Calculated properties

According to r2SCAN on HSE06 geometries, Cr incorporated on the Si sublattice in zinc-blende SiC (3C polytype, charge 0, spin 1, about Td symmetry, nucleus: Cr with 4 C at 1.95 Å, part of the defect and with the most spin) (remark: transition-metal guests' couplings missed their lab check; the orbital term is left out, and may be large; in a test radical the isotropic part was over 25% off the all-electron value) has an isotropic ⁵³Cr hyperfine coupling constant of 7.75 MHz and a chromium-53 anisotropic hyperfine coupling T (A∥ = a_iso + 2T) of 0.00 MHz.

According to r2SCAN on HSE06 geometries, Cr on Ga's site in zinc-blende GaAs in F-43m (charge -1, spin 2, about Cs symmetry, nucleus: Cr with 4 As at 2.48 to 2.51 Å, part of the defect and with the most spin) (remark: transition-metal guests' couplings missed their lab check; the orbital term is left out, and may be large; in a test radical the isotropic part was over 25% off the all-electron value) has an isotropic ⁵³Cr hyperfine coupling constant of 4.11 MHz and a chromium-53 anisotropic hyperfine coupling T (A∥ = a_iso + 2T) of -3.17 MHz.